MnTc2Ge (Fm-3m, #225) by DFT (r2SCAN) -> magnetization M 0.00 μB per atom
MgSc3O (Pm-3m, #221) by DFT (r2SCAN) -> magnetization M 0.00 μB per atom
CoMn3B4 (Pm, #6) by DFT (r2SCAN) -> magnetization M 0.84 μB per atom
Ga2Mg3Si2 (Immm, #71) by DFT (r2SCAN) -> magnetization M 0.00 μB per atom
Ti8Si (I4/mmm, #139) by DFT (r2SCAN) -> magnetization M 0.00 μB per atom
CsAgSe2O8 (C2/m, #12) by DFT (r2SCAN) -> magnetization M 0.00 μB per atom
Pt4Cu5Al (P-1) by DFT (r2SCAN) -> magnetization M 0.00 μB per atom
Bi5HfLa3 (P63/mcm, #193) by r2SCAN+rVV10 -> magnetization M 0.00 μB per atom
TiO2-II (Pbcn, #60) by hybrid DFT (HSE06) -> magnetization M 0.00 μB per atom
Ga2AlAsSe3 (Cm) by DFT (r2SCAN) -> magnetization M 0.00 μB per atom
AgNO3 (R3c, #161) by rev-vdW-DF2 -> magnetization M 0.00 μB per atom
GaAg2BSe4 (I-4, #82) by hybrid DFT (HSE06) -> magnetization M 0.00 μB per atom
GaCdSbS (Pca21, #29) by r2SCANh -> magnetization M 0.00 μB per atom
Nb4TaSr2O9 (P4/mmm, #123) by r2SCAN+rVV10 -> magnetization M 0.00 μB per atom
WLa2N3 (C2/c, #15) by DFT (r2SCAN) -> magnetization M 0.00 μB per atom
In2ZnAg2S5 (C2221, #20) by DFT (r2SCAN) -> magnetization M 0.00 μB per atom
BeCdSe2 (I-42d, #122) by hybrid DFT (HSE06) -> magnetization M 0.00 μB per atom
Pt5Ba7 (C2/m, #12) by DFT (r2SCAN) -> magnetization M 0.00 μB per atom
AlGaP2 (P-4m2, #115) by DFT (r2SCAN) -> magnetization M 0.00 μB per atom
CaSr2P2 (Cmc21, #36) by r2SCAN+rVV10 -> magnetization M 0.00 μB per atom
ZnPd6Zr (P4/mmm, #123) by DFT (r2SCAN) -> magnetization M 0.00 μB per atom
Co2GeAs (P21/c) by DFT (PBEsol) -> magnetization M 0.00 μB per atom
GaFeMgO4 (Imma, #74) by r2SCAN+U -> magnetization M 0.00 μB per atom
TiHf3Pb4O12 (Pm, #6) by r2SCANh -> magnetization M 0.00 μB per atom